SrAg₃Ga in I4mm | DFT-PBEsol | elastic stiffness constant C33: 74.44 GPa | elastic stiffness constant C44: 13.07 GPa | ν_VRH: 0.427 | longitudinal wave speed cL in a polycrystal: 3.300 km s⁻¹ | isotropic aggregate VS: 1.176 km s⁻¹ | Debye temperature from elastic constants: 142.1 K
ScPt₂Al₃ in P6/mmm | DFT-PBEsol | elastic stiffness constant C33: 339.8 GPa | elastic stiffness constant C44: 76.22 GPa | Drude ħω_p (rms average over x, y and z): 4.838 eV | basal-plane Drude plasma energy ħω_p: 4.281 eV | Drude plasma energy ħω_p along the c axis: 5.794 eV | orientationally averaged ρλ figure of merit: 13.96 10⁻¹⁶ Ω m²
HfMoWC₂ in R3m | DFT-PBEsol | elastic stiffness constant C33: 427.5 GPa | elastic stiffness constant C44: 131.1 GPa | Drude ħω_p (rms average over x, y and z): 4.789 eV | basal-plane Drude plasma energy ħω_p: 4.691 eV | Drude plasma energy ħω_p along the c axis: 4.979 eV | orientationally averaged ρλ figure of merit: 9.170 10⁻¹⁶ Ω m²
CaNiC in P4₂/mmc | DFT-HSE06 | elastic stiffness constant C33: 130.2 GPa | elastic stiffness constant C44: 32.99 GPa | ν_VRH: 0.291 | longitudinal wave speed cL in a polycrystal: 6.529 km s⁻¹ | isotropic aggregate VS: 3.545 km s⁻¹ | Debye temperature from elastic constants: 469.8 K
NiLiZn5 in P4/mmm | DFT-PBEsol | elastic stiffness constant C33: 110.9 GPa | elastic stiffness constant C44: 36.25 GPa | ν_VRH: 0.345 | longitudinal wave speed cL in a polycrystal: 4.332 km s⁻¹ | isotropic aggregate VS: 2.105 km s⁻¹ | Debye temperature from elastic constants: 292.5 K
TaIrNi in P6₃/mmc | DFT-PBEsol | elastic stiffness constant C33: 584.5 GPa | elastic stiffness constant C44: 84.05 GPa | Drude ħω_p (rms average over x, y and z): 2.894 eV | basal-plane Drude plasma energy ħω_p: 2.502 eV | Drude plasma energy ħω_p along the c axis: 3.553 eV | orientationally averaged ρλ figure of merit: 28.34 10⁻¹⁶ Ω m²
LaY₄Au in P4/mmm | DFT-HSE06 (remark: doubtful: it relaxed to a cell whose proportions differ from the given one's by over 8%) | elastic stiffness constant C33: 60.29 GPa | elastic stiffness constant C44: 29.29 GPa | ν_VRH: 0.280 | longitudinal wave speed cL in a polycrystal: 3.451 km s⁻¹ | isotropic aggregate VS: 1.909 km s⁻¹ | Debye temperature from elastic constants: 200.6 K
Lu₄SnC₂As in P6̄m2 | DFT-r2SCAN | elastic stiffness constant C33: 211.2 GPa | elastic stiffness constant C44: 67.35 GPa | ν_VRH: 0.223 | longitudinal wave speed cL in a polycrystal: 4.332 km s⁻¹ | isotropic aggregate VS: 2.587 km s⁻¹ | Debye temperature from elastic constants: 316.5 K